Simulation summary

We ran r2SCAN meta-GGA on wurtzite CdS(11-20) surface (P6$_3$mc) (4.2 Å film) and found that its theoretical E$_g$ (direct) is 2.748 eV. Experimentally, bulk CdS (P63mc) has a band gap of 2.4 eV (bulk).
When a neutral missing Te atom in wurtzite ZnTe (P6$_3$mc) (36-atom cell) is calculated with DFT (PBE), the average outward movement of the atoms coordinating the defect site is -0.081 Å and the largest host-atom relaxation distance is 1.339 Å.
We ran r2SCAN meta-GGA on a neutral Ti antisite on the Si site (site 6 of 8) in HfTi$_2$TaSi$_8$ (Pm) (24-atom cell, from the pure elements) and found that its E$_{form}$ is 0.1 eV.
We ran DFT (PBE) on CoCuAl (I4mm) and found that its bulk elastic modulus is 155 GPa.
When V substituting for W in a sheet of WS2 (1 in 12) is calculated with DFT-LDA (remark: doubtful), the total spin magnetic moment of the cell is 0.039 μB and the maximum site-projected spin moment is 0.008 μB.
We ran DFT (PBEsol) on Cu$_3$Ni (Pm-3m) and found that its lattice parameter a is 3.536 Å, its volumetric mass density is 9.366 g/cm³, its mean NN distance is 2.500 Å and its closest atom–atom distance is 2.500 Å.
We ran DFT (PBE) on La$_2$YLuO$_6$(010) surface (Cm) (7.6 Å film) and found that its γ$_{surf}$ is 1.0 J m-2.
We ran PBE+D3(BJ) on Sb at the Sn position in ZrSnTe$_4$ (P-3m1) (1 in 4) and found that its DOS near E$_F$ (about ±0.4 eV) is 0.467 states/eV per atom.
When the (110) surface of CuInTe2 (I-42d) (4.3 Å film) is calculated with HSE06 hybrid DFT, the electron affinity (EA) is 3.5 eV.
We ran DFT (PBEsol) on a neutral Cr antisite on the Mg site in MgCr$_2$O$_4$ (I4$_1$/amd) (28-atom cell) and found that its average outward movement of the atoms coordinating the defect site is -0.015 Å and its largest host-atom relaxation distance is 0.064 Å.
We ran MACE-MPA-0 (machine-learned potential) on Ba3Al3Si2Ge (R32) and found that its transverse acoustic velocity v$_T$ in polycrystalline form is 2.744 km s⁻¹ and its Debye temperature (elastic) is 298.2 K.
When β-NaFeO2-type MgSiN$_2$ is calculated with optB88-vdW (remark: doubtful: it includes the strain energy of another functional's geometry), the heat of formation is -1.5 eV/atom.